{"formula": "Cs5TaO4Cl2", "sg": "Amm2, No. 38", "xc": "r2SCAN+rVV10", "a-axis hole mass m_h,a [m_0]": 3.6, "hole effective mass along [010] [m_0]": 25, "hole mass parallel to the c-axis [m_0]": 25}